Calculated properties

product complex of the gas-phase protolysis Ir(EtCp)(chd) + CH3OH → Ir(CH3O)(chd) + EtCpH, singlet; EtCpH: 1-ethylcyclopentadiene, chd: 1,3-cyclohexadiene; PBE0-D3(BJ)//ωB97X-D3(BJ) (remark: not checked against measurements); enthalpy at 298 K relative to the separated reactants 81.7 kJ/mol
pre-reaction complex of the gas-phase ligand exchange MoO<sub>2</sub>F<sub>2</sub> + Al(CH<sub>3</sub>)<sub>3</sub> → MoO<sub>2</sub>(CH<sub>3</sub>)F + Al(CH<sub>3</sub>)<sub>2</sub>F, multiplicity = 1; PW6B95-D3(BJ)//ωB97X-D3(BJ) (remark: not checked against measurements); enthalpy at 298 K relative to the separated reactants -56.1 kJ/mol
pre-reaction complex of the gas-phase protolysis TiCl<sub>4</sub> + N<sub>2</sub>H<sub>4</sub> → Ti(NH<sub>2</sub>NH)Cl<sub>3</sub> + HCl, multiplicity = 1; PBE0-D3(BJ)//ωB97X-D3(BJ) (remark: not checked against measurements); enthalpy at 298 K relative to the separated reactants -74.3 kJ/mol
reactant complex of the gas-phase reaction Hf(CH3O)3Cp + cyclo[OSiH2OSiH2OSiH2] → Hf(OSiH2OSiH2OSiH2OCH3)(CH3O)2Cp, singlet; second reactant: a molecular model of a siloxane ring of three Si; surface modeled: silica; r²SCAN-D4//ωB97X-D3(BJ) (remark: not checked against measurements); enthalpy at 298 K relative to the separated reactants -53.3 kJ/mol
entrance-channel complex of the gas-phase RuF5 + BH3 → RuHF4 + BH2F exchange reaction, quartet spin state; ωB97M-V//ωB97X-D3(BJ) (remark: not checked against measurements); enthalpy at 298 K relative to the separated reactants -83.9 kJ/mol
pre-reaction adduct for gas-phase formation of Si(OCH<sub>3</sub>)<sub>2</sub>(OSiH<sub>3</sub>)(CH<sub>2</sub>CH<sub>2</sub>CH<sub>3</sub>) and CH<sub>3</sub>OH from Si(OCH<sub>3</sub>)<sub>3</sub>(CH<sub>2</sub>CH<sub>2</sub>CH<sub>3</sub>) and SiH<sub>3</sub>OH, singlet; second reactant: a molecular model of a lone silanol, in its smallest model; surface modeled: silica; PBE0-D3(BJ)//ωB97X-D3(BJ) (remark: not checked against measurements); enthalpy at 298 K relative to the separated reactants -33.4 kJ/mol
the reactant complex of the gas-phase oxidative addition Ni(PF3)3 + HCl → NiHCl(PF3)3, singlet; PBE0-D3(BJ)//ωB97X-D3(BJ) (remark: not checked against measurements); enthalpy at 298 K relative to the separated reactants -37.2 kJ/mol
pre-reaction complex of the gas-phase ligand exchange SiH(CH<sub>3</sub>)<sub>3</sub> + Al(CH<sub>3</sub>)<sub>3</sub> → Si(CH<sub>3</sub>)<sub>4</sub> + AlH(CH<sub>3</sub>)<sub>2</sub>, multiplicity = 1; PW6B95-D3(BJ)//ωB97X-D3(BJ) (remark: not checked against measurements); enthalpy at 298 K relative to the separated reactants -33.3 kJ/mol
pre-reaction adduct for gas-phase formation of Si(OCH<sub>3</sub>)<sub>3</sub>(CH<sub>2</sub>CHCH<sub>3</sub>) and Si(OH)(OSiH<sub>3</sub>)<sub>3</sub> from Si(OCH<sub>3</sub>)<sub>3</sub>(CH<sub>2</sub>CH<sub>2</sub>CH<sub>3</sub>) and Si(O)(OSiH<sub>3</sub>)<sub>3</sub>, doublet; second reactant: a molecular model of a non-bridging oxygen, which is an Si-O radical; surface modeled: silica; r²SCAN-D4//ωB97X-D3(BJ) (remark: not checked against measurements); enthalpy at 298 K relative to the separated reactants -48.9 kJ/mol
reactant complex of the gas-phase ligand exchange Ru(C2H5)Cp(CO)2 + Al(CH3)3 → Ru(CH3)Cp(CO)2 + Al(C2H5)(CH3)2, multiplicity = 1; r²SCAN-D4//ωB97X-D3(BJ) (remark: not checked against measurements); enthalpy at 298 K relative to the separated reactants -15.6 kJ/mol
pre-reactive complex of the abstraction RhCl(CO)<sub>2</sub> + SiCl<sub>3</sub> → Rh(CO)<sub>2</sub> + SiCl<sub>4</sub> in the gas phase, spin-1/2 state; PW6B95-D3(BJ)//ωB97X-D3(BJ) (remark: not checked against measurements); enthalpy at 298 K relative to the separated reactants -170.5 kJ/mol
reactant complex of the gas-phase abstraction Ru(EtCp)(dmpd) + CH3 → Ru(cyclo[C(CHCH3)CHCHCHCH])(dmpd) + CH4, doublet; dmpd: 2,4-dimethylpentadienyl; PBE0-D3(BJ)//ωB97X-D3(BJ) (remark: not checked against measurements); enthalpy at 298 K relative to the separated reactants -2.4 kJ/mol